CsNbI5Cl in P1 (on the lattice of RbNbI5Cl) was studied in GW (G₀W₀@r2SCAN), where its calculated band gap equals 1.62 eV.
KAuF4 in P4/mmm, #123 was studied in DFT-LDA, where its calculated band gap equals 0.00 eV.
Within DFT-LDA, ZrSe3 in Cmcm is found to have a calculated band gap of 0.23 eV. When ZrSe3 (ZrSe3 type, P21/m) is measured, the optical gap is 1.2 eV (optical absorption).
Within r2SCAN+rVV10, Ta2Nb3Pt in Cmmm, #65 is found to have a calculated band gap of 0.00 eV.
Within DFT-LDA, CaFeSb2O6 in R3 (on the lattice of CaFeBi2O6) (remark: doubtful: the gap is so narrow that the bands may be crossed or inverted) is found to have a calculated band gap of 0.12 eV.
ZrTaReMoS8 in Pmm2, #25 was studied in HSE06+D3(BJ), where its calculated band gap equals 0.00 eV.
Within BEEF-vdW, Ti9O17 in P-1 (-2% biaxial strain in the (010) plane) is found to have a calculated band gap of 0.00 eV.
Pt5Ni2 in I4/mmm (+0.5% uniaxial strain along [110]) was studied in PBEsol+DMFT, where its calculated band gap equals 0.00 eV.
Fr2NaLiTe2 in P-4m2 was studied in HSE06 hybrid DFT, where its calculated band gap equals 2.51 eV.
Rb4O8ICl3 in Imm2 (+2% uniaxial strain along [010]) was studied in HSE06 hybrid DFT, where its calculated band gap equals 3.11 eV.
Within PBEsol+DMFT, VIrCoNi in Pmmm, #47 is found to have a calculated band gap of 0.00 eV.
Within CAM-B3LYP, In7Te10 in R32, #155 is found to have a calculated band gap of 4.33 eV.
InAl3O6 in C2/m, #12 was studied in r2SCAN meta-GGA, where its calculated band gap equals 4.05 eV.
Al2W2O7 in C2/m, #12 (under 2.5 GPa pressure) was studied in OFR2, where its calculated band gap equals 0.00 eV.
Within r2SCANh, Hf2Zr2S5Se3 in Pm, #6 is found to have a calculated band gap of 1.29 eV.
Au2CuSbS4 in I-42m, #121 (with the lattice vectors of Ag2CuSbS4) was studied in HSE12, where its calculated band gap equals 0.00 eV.